First-principles data

Calculations on a neutral Ru vacancy in RuCuZn2 (P4/mmm) (32-atom cell) with r2SCAN yield a density of states N(E) averaged over approximately E_F ± 0.4 eV of 0.360 states/eV per atom.
Calculations on Zr substituting for W (next to 8 W) in V3W5 (Im-3m) (1 in 20) with HSE06 yield a density of states N(E) averaged over approximately E_F ± 0.4 eV of 0.607 states/eV per atom.
Calculations on antimony incorporated on the germanium sublattice (Sb_{Ge}) in Sc2GeTe (#194) (1 out of 8) with BEEF-vdW yield a density of states N(E) averaged over approximately E_F ± 0.4 eV of 0.313 states/eV per atom.
Calculations on HfTiRh6In4 (Amm2) with BLYP yield a density of states N(E) averaged over approximately E_F ± 0.4 eV of 0.514 states/eV per atom.
Calculations on Zn substituting for Cu in ScPd2Cu (P4/mmm) (1 in 8) with HSE06 yield a density of states N(E) averaged over approximately E_F ± 0.4 eV of 0.332 states/eV per atom.
With HSE06, we obtain for a neutral missing germanium atom (v_{Ge}) in Sr5Ge2Sb (#69) (32-atom simulation cell) a density of states N(E) averaged over approximately E_F ± 0.4 eV of 0.347 states/eV per atom.
With optB88-vdW, we obtain for a neutral Ag vacancy in CaAg2 (Imma) (24-atom cell) a density of states N(E) averaged over approximately E_F ± 0.4 eV of 0.429 states/eV per atom.
With r2SCAN, we obtain for a neutral missing niobium atom (v_{Nb}) in Hf2Ta2NbC5 (#139) (50-atom simulation cell) a density of states N(E) averaged over approximately E_F ± 0.4 eV of 0.217 states/eV per atom.
Calculations on a neutral titanium-on-rhodium antisite (Ti_{Rh}) in BaTiRhP2 (#119) (25-atom simulation cell) with OFR2 (remark: doubtful: the average over energy may be far from the value at the Fermi level itself, and can even change the other way) yield a density of states N(E) averaged over approximately E_F ± 0.4 eV of 0.469 states/eV per atom.
With PBEsol, we obtain for Be6Nb8V (P1) (close pair) a density of states N(E) averaged over approximately E_F ± 0.4 eV of 0.930 states/eV per atom and a pairwise interaction energy ΔE_int (positive = repulsive) of 0.190 eV.
Calculations on a neutral missing germanium atom (v_{Ge}) (next to 3 Ge, 3 Mo, 2 Si and 2 W) in WMoSiGe3 (#8) (36-atom simulation cell) with rMS-RPBEl yield a density of states N(E) averaged over approximately E_F ± 0.4 eV of 0.344 states/eV per atom.
With HSE06, we obtain for Ti2Pt3Zn (#12) a density of states N(E) averaged over approximately E_F ± 0.4 eV of 0.309 states/eV per atom, an electron spin polarization in an energy window around E_F of 9.87 % and a highest spin magnetic moment among all atomic sites of 0.812 Bohr magnetons.
Calculations on ordered Mg4.5Cd0.5Au3 (#162) (distant pair) with SCAN yield a density of states N(E) averaged over approximately E_F ± 0.4 eV of 0.314 states/eV per atom.
With HSE06, we obtain for In4SbSe3 (#139) a density of states N(E) averaged over approximately E_F ± 0.4 eV of 0.298 states/eV per atom.
Calculations on Ir4SeO7 (#1) (intermediate pair configuration) with HSE12s yield a density of states N(E) averaged over approximately E_F ± 0.4 eV of 0.394 states/eV per atom.
With HSEsol, we obtain for copper incorporated on the cobalt sublattice (Cu_{Co}) in YCo2AlC (#63) (1 out of 12) a density of states N(E) averaged over approximately E_F ± 0.4 eV of 0.332 states/eV per atom.
Calculations on V2Ni13 (P-1) with optPBE-vdW yield a density of states N(E) averaged over approximately E_F ± 0.4 eV of 1.311 states/eV per atom.
With r2SCAN+rVV10, we obtain for neutral interstitial oxygen (O_{i}) in Ba4Ni (#43) (30-atom simulation cell) a density of states N(E) averaged over approximately E_F ± 0.4 eV of 0.924 states/eV per atom.
Calculations on silicon incorporated on the bismuth sublattice (Si_{Bi}) (site 2 of 3) in La2RhBi4 (#115) (1 out of 16) with HSE06 yield a density of states N(E) averaged over approximately E_F ± 0.4 eV of 0.525 states/eV per atom.
With LDA, we obtain for a neutral missing tantalum atom (v_{Ta}) (next to 6 Mo and 8 Ta) in Ta3Mo2 (#166) (35-atom simulation cell) a density of states N(E) averaged over approximately E_F ± 0.4 eV of 0.854 states/eV per atom.
Calculations on antimony incorporated on the bismuth sublattice (Sb_{Bi}) in Ag2SnBiTe4 (#10) (1 out of 4) with HISS yield a density of states N(E) averaged over approximately E_F ± 0.4 eV of 0.208 states/eV per atom.
With HISS, we obtain for the (001) surface of NbMn4P2 (#136) (slab thickness = 9.0 Å) a density of states N(E) averaged over approximately E_F ± 0.4 eV of 0.351 states/eV per atom.
With HSE06, we obtain for ordered PdTe1.25S0.75 (#156) a density of states N(E) averaged over approximately E_F ± 0.4 eV of 0.352 states/eV per atom.
Calculations on B2 RhAl (Pm-3m) with r2SCAN-L yield a density of states N(E) averaged over approximately E_F ± 0.4 eV of 0.337 states/eV per atom.
With LAK, we obtain for HfZr3N (#221) a density of states N(E) averaged over approximately E_F ± 0.4 eV of 0.793 states/eV per atom.
Calculations on a neutral Zn-on-Ag antisite (site 2 of 3) in Sr2Ag4Zn3In (P-4m2) (30-atom cell) with r2SCAN yield a density of states N(E) averaged over approximately E_F ± 0.4 eV of 0.456 states/eV per atom.
With BLYP, we obtain for In3Al3N5As (#8) a density of states N(E) averaged over approximately E_F ± 0.4 eV of 0.080 states/eV per atom.
Calculations on a neutral missing aluminum atom (v_{Al}) in Ta4Mn5Al (#123) (40-atom simulation cell) with r2SCAN yield a density of states N(E) averaged over approximately E_F ± 0.4 eV of 0.480 states/eV per atom, an electron spin polarization in an energy window around E_F of -7.28 % and a highest spin magnetic moment among all atomic sites of 2.873 Bohr magnetons.
Calculations on gray tin (Sn) with r2SCAN yield a density of states N(E) averaged over approximately E_F ± 0.4 eV of 0.060 states/eV per atom.
With rev-vdW-DF2, we obtain for tungsten incorporated on the titanium sublattice (W_{Ti}) in CrTi2Ge2 (#127) (1 out of 12) a density of states N(E) averaged over approximately E_F ± 0.4 eV of 0.657 states/eV per atom.
With HSE06, we obtain for Ba6Pt2PdAu (R3) a density of states N(E) averaged over approximately E_F ± 0.4 eV of 0.529 states/eV per atom.
With WC, we obtain for Sr3Pt4Ge2 (C2/m) a density of states N(E) averaged over approximately E_F ± 0.4 eV of 0.429 states/eV per atom.